Ga₂Al₅P₇ (R3m) / DD-RSH-CAM+SOC / theoretical direct band gap 3.017 eV
Hf6ZrTiPd4 (I4mm) / HSE06 hybrid DFT / formation energy per atom -0.55 eV/atom
NiY2GeO6 (R-3) / RS-DDH / theoretical electronic band gap 4.98 eV
CsKScBiSe₄ (P2/m) / r2SCAN+D3(BJ) / mean atomic volume 29.6 A^3/atom